Computed values

Within HSE06, C12H24Cl2CuN4O18Sr2 in P-1, #2 is found to have a computed smallest direct gap of 3.70 eV.